At the DFT (PBEsol) level, ordered CuIn<sub>0.5</sub>Ga<sub>0.5</sub>O<sub>2</sub> (R-3m) (lattice parameters set to Cu<sub>2</sub>InAlO<sub>4</sub> values) shows a mean nearest-neighbour distance of 1.881 Å and a mean distance between the gallium site and the 6 closest atoms of 2.015 Å.

According to DFT (PBEsol), wurtzite gallium(III) nitride (-2.25% (0001) biaxial strain, out-of-plane dimension fixed) has a mean nearest-neighbour distance of 1.914 Å, a minimum first-shell coordination distance d<sub>min</sub> of N of 1.914 Å and a maximum distance from N to its first-shell neighbors of 1.930 Å.